First-principles data

formula	system	method	remark	⁹¹Zr nuclear quadrupole coupling constant (NQCC) [MHz]	∫(ρ↑ − ρ↓) dV over the atom's Voronoi cell [electrons]
baddeleyite (ZrO2)	O_{i}–Ti_{Zr} complex, charge -1, spin 1/2, about C1 symmetry, nucleus: Zr with 8 O at 2.07 to 2.35 Å, 2.13 Å from the atom with the most spin	DD-PBE0 on HSE06 geometries	this charge is never the stable one	25.5	-0.017